First-principles data

DFT (PBEsol) run on monoclinic P21/c phase of ZrO₂ with 6.25 cat.% Ge and an uncompensated O-vacancy site fraction of 1.56%, σ = 0, single SQS configuration, Zr₃₀Ge₂O₆₃ (remark: not checked against measurements) finished: mean static k value at fixed strain = 20.5, mean electronic dielectric constant = 5.34, ε_min^S (static, smallest principal value) = 17.4, intermediate principal static dielectric constant at constant strain = 21.0, highest principal component of the static clamped-strain permittivity = 23.0
r2SCAN+rVV10 run on monoclinic (P21/c) HfO2 with Mg on 6.25% of the cation sites and compensating vacancies on 3.12% of the O sites, clamped to the polar phase's (001) plane at +2% biaxial strain, in its own lowest orientation, one quasi-random Hf30Mg2O62 cell (remark: not checked against measurements) finished: mean static k value at fixed strain = 16.6, out-of-plane static dielectric constant at constant strain, long and twofold axes lying in the film plane = 18.1, mean electronic dielectric constant = 4.44, ε_min^S (static, smallest principal value) = 14.5, intermediate principal static dielectric constant at constant strain = 17.1, highest principal component of the static clamped-strain permittivity = 18.1
r2SCAN+rVV10 run on monoclinic (P21/c) HfO₂ with La on 12.5% and Ce on 6.25% of cation sites and compensating vacancies on 3.12% of O sites, σ = 0, single SQS configuration, Hf₂₆La₄Ce₂O₆₂ finished: mean static k value at fixed strain = 20.1, ε_min^S (static, smallest principal value) = 17.2, intermediate principal static dielectric constant at constant strain = 21.2, highest principal component of the static clamped-strain permittivity = 22.1
r2SCAN meta-GGA run on Ti-doped monoclinic HfO₂ (P21/c) with 6.25% of cation sites substituted, in-plane lattice fixed to the polar phase's (001) plane at -1% biaxial strain, most stable orientation of this phase, one Hf₃₀Ti₂O₆₄ special quasirandom structure (remark: not checked against measurements) finished: mean static k value at fixed strain = 18.4, out-of-plane static permittivity at fixed strain, long axis along the film normal and twofold axis in plane = 15.5, mean electronic dielectric constant = 4.70, ε_min^S (static, smallest principal value) = 14.9, intermediate principal static dielectric constant at constant strain = 19.9, highest principal component of the static clamped-strain permittivity = 20.5
DFT-LDA run on monoclinic Hf₀.₅Zr₀.₅O₂ (P21/c) with Y on 6.25% of its metal sites, 1.56% of its O sites vacant as charge compensation and an extra 3.12% vacant without it, σ = 0, single SQS configuration, Hf₁₅Zr₁₅Y₂O₆₁ (remark: not checked against measurements; the gap is narrow, which makes responses unsure; only r2SCAN+rVV10 found the lowest electronic state) finished: mean static k value at fixed strain = 19.7, mean electronic dielectric constant = 5.77, ε_min^S (static, smallest principal value) = 17.5, intermediate principal static dielectric constant at constant strain = 20.4, highest principal component of the static clamped-strain permittivity = 21.1
r2SCAN+rVV10 run on O-deficient, La-doped monoclinic ZrO₂ (P21/c), 6.25% of cation sites holding La and 1.56% of O sites empty for charge neutrality, in-plane lattice fixed to the polar phase's (111) plane at 0% biaxial strain, most stable orientation of this phase, one Zr₃₀La₂O₆₃ special quasirandom structure (remark: not checked against measurements; the monoclinic phase is strongly distorted) finished: mean static k value at fixed strain = 22.7, clamped static out-of-plane κ for a long axis about 55° and a 2-fold axis about 55° to the film normal, the normal lying in the obtuse angle = 24.5, mean electronic dielectric constant = 5.05, ε_min^S (static, smallest principal value) = 20.6, intermediate principal static dielectric constant at constant strain = 22.0, highest principal component of the static clamped-strain permittivity = 25.6
r2SCAN+rVV10 with PBEsol's Born charges and ε∞ run on Ruddlesden-Popper Sr2TiO4 with 4 Pb for Sr in 4 formula units, lowest arrangement found, stress-free, space group P21/m, the ideal Ruddlesden-Popper cell's axes a ≤ b, single domain at 0 K and fixed strain (remark: this method missed its lab check) finished: orientationally averaged static dielectric constant = 34.7, a-axis static dielectric constant = 55.2, static dielectric tensor component ε_bb = 23.3, static permittivity parallel to the c axis = 25.5
DFT (PBEsol) run on Te-doped tetragonal HfO₂ (P42/nmc) with 12.5% of the cation sites substituted, σ = 0, single SQS configuration, Hf₂₈Te₄O₆₄ (remark: the same calculation in r2SCAN+rVV10 missed its lab check; the tetragonal cell is distorted, and is tetragonal only on average) finished: mean static k value at fixed strain = 46.9, ε_min^S (static, smallest principal value) = 23.3, intermediate principal static dielectric constant at constant strain = 37.8, highest principal component of the static clamped-strain permittivity = 79.7